Computed values

When interstitial H near the Al2O3/In-terminated InP(001) interface (1.7 Å into the InP from interface 2, the lower cation-terminated (001) face of InP against Al2O3, bonded to 1 P at charge +1, bonded to 1 P at charge -1) is calculated with HISS (remark: one site in one model; shallow levels aren't counted; its depth differs with its charge), the q(E_F = E_VBM), InP is 1 e and the lowest-energy charge state with the Fermi level at the InP CBM is -1 e.